Computed values

| formula | space group | functional | bulk elastic modulus [GPa] |
|---|---|---|---|
| Zr₃PdGa₃ | Cmcm | DFT (r2SCAN) | 131 |
| TmZnAl | P6₃/mmc | DFT (r2SCAN) | 80 |
| Al₂SeS₂ | Cc | DFT (r2SCAN) | 36 |
| arsenopyrite-type RuSbTe | P2₁/c | r2SCAN+rVV10 | 123 |
| SrCaCrNbO6 | Pc | r2SCAN+U | 179 |
| TiFeGe | P-62m | DFT (r2SCAN) | 144 |
| Ti₂CuN | P6₃/mmc | DFT (r2SCAN) | 169 |
| Ag4Al3 | Immm | DFT (r2SCAN) | 106 |
| antiperovskite Pr₃InN | - | DFT (r2SCAN) | 78 |
| ZrMoMn | Cmcm | DFT (r2SCAN) | 143 |
| Sc8Co2Ru | C2/m | r2SCAN+rVV10 | 88 |
| ordered Hf₂.₅Zr₀.₅N₂ | C2/m | DFT (r2SCAN) | 212 |
| Th2Fe2Ge2N | C2/m | DFT (r2SCAN) | 128 |
| Sr₇Mn₄AlSb₄O₂₄ | P1 | DFT (r2SCAN) | 138 |
| Sm₃Ru₂Ge₄ | C2/m | DFT (r2SCAN) | 104 |
| Sc₇Si₂Te₂ | Imm2 | DFT (r2SCAN) | 77 |